Simulation summary

PBEsol on HSE06 geometries predicts that C on N's site next to Zr on Al's site in wurtzite AlN (space group P63mc) (charge +1, spin 1/2, about C3v symmetry, nucleus: N with 4 Al at 1.89 to 1.90 Å, 2.94 Å from the atom with the most spin, mean of 3 alike) has a ¹⁴N Fermi contact hyperfine constant of 3.70 MHz, a dipolar hyperfine coupling T of ¹⁴N (A∥ = A_iso + 2T) of 3.38 MHz and a Voronoi atomic spin population ρ of 0.065 electrons.

DD-PBE0 on HSE06 geometries predicts that a carbon–vacancy defect pair (CB–VN) in h-BN (at the measured lattice, charge -1, spin 1/2, about C1 symmetry, nucleus: N with 3 B at 1.42 to 1.63 Å, part of the defect, 2.8 Å from the atom with the most spin) (remark: this charge is never the stable one) has a ¹⁴N Fermi contact hyperfine constant of 0.24 MHz, a dipolar hyperfine coupling T of ¹⁴N (A∥ = A_iso + 2T) of 0.33 MHz, a quadrupolar coupling constant C_Q for nitrogen-14 of -2.73 MHz and a Voronoi atomic spin population ρ of 0.004 electrons.

DD-PBE0 on HSE06 geometries gives an iron–fluorine defect pair (Fe_Ga–F_i) in wurtzite GaN (space group No. 186) (charge -1, spin 5/2, about Cs symmetry, nucleus: N with 3 Ga at 1.88 to 1.96 Å and 1 Fe at 2.06 Å, 2.06 Å from the atom with the most spin) a ¹⁴N Fermi contact hyperfine constant of 6.25 MHz, a dipolar hyperfine coupling T of ¹⁴N (A∥ = A_iso + 2T) of 1.37 MHz, a quadrupolar coupling constant C_Q for nitrogen-14 of -0.97 MHz and a Voronoi atomic spin population ρ of 0.166 electrons.

PBEsol on HSE06 geometries gives substitutional silver on the silicon site (AgSi) in β-Si3N4 (charge 0, spin 3/2, about Cs symmetry, nucleus: N with 2 Si at 1.67 to 1.68 Å and 1 Ag at 2.01 Å, 3.35 Å from the atom with the most spin, mean of 2 alike) a ¹⁴N Fermi contact hyperfine constant of 4.87 MHz, a dipolar hyperfine coupling T of ¹⁴N (A∥ = A_iso + 2T) of 2.62 MHz, a quadrupolar coupling constant C_Q for nitrogen-14 of -1.75 MHz and a Voronoi atomic spin population ρ of 0.281 electrons.

HSE06 gives an aluminum–boron defect pair (AlSi–BSi) in sinoite (Si2N2O) (charge 0, spin 1, about C1 symmetry, nucleus: N with 1 B at 1.58 Å, 1 Si at 1.77 Å and 1 Al at 1.93 Å, with the most spin) a ¹⁴N Fermi contact hyperfine constant of 13.8 MHz, a dipolar hyperfine coupling T of ¹⁴N (A∥ = A_iso + 2T) of 19.5 MHz, a quadrupolar coupling constant C_Q for nitrogen-14 of 4.68 MHz, a nuclear quadrupole coupling asymmetry η of 0.48, a Voronoi atomic spin population ρ of 0.832 electrons and a s contribution to the site's PAW-sphere spin magnetisation of 0.020 electrons.

PBEsol on HSE06 geometries gives a boron–nitrogen defect pair (BMg–NO) in B1 MgO (charge -1, spin 1/2, about Cs symmetry, nucleus: N with 1 B at 1.42 Å and 5 Mg at 2.09 to 2.21 Å, part of the defect, 1.42 Å from the atom with the most spin) (remark: this charge is never the stable one) a ¹⁴N Fermi contact hyperfine constant of 24.5 MHz, a dipolar hyperfine coupling T of ¹⁴N (A∥ = A_iso + 2T) of 2.62 MHz, a quadrupolar coupling constant C_Q for nitrogen-14 of -0.88 MHz and a Voronoi atomic spin population ρ of 0.041 electrons.

r2SCAN on HSE06 geometries gives a nitrogen–titanium defect pair (NO–TiHf) in ordered Hf0.5Zr0.5O2 (space group No. 7) (polar orthorhombic phase, Hf and Zr in alternate (001) planes, charge 0, spin 1/2, on the O site with 2 Hf and 1 Zr at a mean 2.11 Å, about C1 symmetry, nucleus: N with 1 Ti at 1.94 Å, 1 Hf at 2.26 Å and 1 Zr at 2.29 Å, part of the defect and with the most spin) (remark: this charge is never the stable one; in a test radical the isotropic part was over 25% off the all-electron value) a ¹⁴N Fermi contact hyperfine constant of 44.5 MHz and a dipolar hyperfine coupling T of ¹⁴N (A∥ = A_iso + 2T) of 36.6 MHz.

DD-PBE0 on HSE06 geometries predicts that Al on Ge's site next to N on Ge's site in diamond-cubic Ge (space group Fd-3m) (at the measured lattice, charge -1, spin 1/2, about Cs symmetry, nucleus: N with 1 Al at 1.90 Å and 2 Ge at 1.94 to 1.95 Å, part of the defect, 2.87 Å from the atom with the most spin) (remark: this charge is never the stable one) has a ¹⁴N Fermi contact hyperfine constant of 48.6 MHz, a dipolar hyperfine coupling T of ¹⁴N (A∥ = A_iso + 2T) of 4.99 MHz and a Voronoi atomic spin population ρ of 0.126 electrons.